Calculated properties

Measurements on Bi (R-3m) find a shear modulus of 12.2 GPa (polycrystal, cast block, average over directions, torsion), a Young's modulus of 32 GPa (rhombohedral), a C11 of 63.7 GPa (trigonal, single crystal, 298 K, adiabatic), a C12 of 24.5 GPa (α-As type), a C13 of 24.5 GPa (301 K) and a C33 of 38.2 GPa (single crystal, 295 K). At the PET-OMAD-S (machine-learned potential) level, elemental bismuth-I shows a Hill shear modulus of 14.36 GPa, a polycrystalline Young's modulus (Hill) of 37.79 GPa, a stiffness matrix element C11 of 61.79 GPa, a stiffness matrix element C12 of 24.41 GPa, a stiffness matrix element C13 of 25.74 GPa and a stiffness matrix element C33 of 39.55 GPa.
According to SevenNet-l3i5 (machine-learned potential), SrMgBiH (P4/nmm) has a Hill shear modulus of 10.39 GPa, a polycrystalline Young's modulus (Hill) of 27.65 GPa, a stiffness matrix element C11 of 59.20 GPa, a stiffness matrix element C12 of 18.75 GPa, a stiffness matrix element C13 of 19.07 GPa and a stiffness matrix element C33 of 28.21 GPa.